DFT results

[r2SCAN+rVV10] ThAs3N (P21/m): rigidity modulus = 36 GPa, elastic modulus = 91 GPa
[QSGW with the vertex] AgAu2In3O6 (C2/m): Eg (QSGW with vertex corrections) = 2.13 eV, smallest direct gap in vertex-corrected quasiparticle self-consistent GW = 2.13 eV
[DFT-r2SCAN] Gd₅Ba₂Sb₃Te₄ (I4/mmm): bulk modulus B0 = 48 GPa
[HSEsol] MgNaRb₁₃Ge₁₆ (P2₁/c): computed energy band gap = 1.98 eV
[DFT-r2SCAN] MnSrGe (P4/nmm): heat of formation = -0.58 eV/atom
[r2SCAN+rVV10] Mg8Te7S (P-43m): calculated density = 3.65 g cm⁻³, formation energy with respect to competing phases = 25 meV/atom, atomisation energy per atom = 3.28 eV/atom
[DFT-r2SCAN] Heusler InNi₂Mg (Fm3̄m): calculated density = 7.45 g cm⁻³, atomisation energy per atom = 3.53 eV/atom, DOS at the Fermi level = 0.572 per eV per atom
[DFT-r2SCAN] Nb₆AlSc₄MnO₂₄ (P1̄): heat of formation = -3.17 eV/atom
[DFT-r2SCAN] Y₂CaS₄ (Fd3̄m): mean atomic volume = 27.0 Å³ per atom
[HSE06 (on a learned potential's structures, which DFT didn't relax again where its forces were small, with any size correction from that potential's own relaxations, and in HSE06's lattice)] HfBaNaSbO₆ (P4/nmm): lowest barrier to long-range interstitial Cu migration with the HSE06 hybrid functional = 1.42 eV
[DFT-r2SCAN] Co₈Y₃Ge(101̄0) surface (P6₃/mmc): specific surface energy = 1.50 J m⁻²
[DFT-r2SCAN] Cu₅La₆Sb₈(001) surface (P222₁): specific surface energy = 0.93 J m⁻²
[DFT-r2SCAN] NiLa₂Si₂(010) surface (Cmcm), no spin: work function Φ = 2.24 eV
[DFT-r2SCAN] TaHf₂C₃ (P3̄m1): calculated density = 13.27 g cm⁻³, formation energy with respect to competing phases = 3 meV/atom, atomisation energy per atom = 8.24 eV/atom, DOS at the Fermi level = 0.21 per eV per atom
[HSE06+D3] In₃AsSe₆ (P1̄): mean atomic volume = 24.5 Å³ per atom
[r2SCAN+rVV10] wurtzite InSb: rigidity modulus = 22 GPa, elastic modulus = 57 GPa [observed: InSb (F-43m): shear modulus 23 GPa (isotropic average); InSb (zincblende, F-43m): Young's modulus 61.9 GPa (isotropic polycrystal average)]